PET-OMat-S+D3(BJ) (machine-learned potential) run on orthorhombic ordered In0.5Ga0.25Al0.25As in Pmm2, No. 25, neutral indium-on-arsenic antisite defect (In_As) (next to 2 Al and 2 Ga), relative to the pure elements, supercell of 32 atoms finished: defect formation enthalpy ΔHf = 2.56 eV
HSE run on monoclinic titanium vanadium telluride TiVTe4 in P2/m, No. 10 finished: calculated band gap = 0.00 eV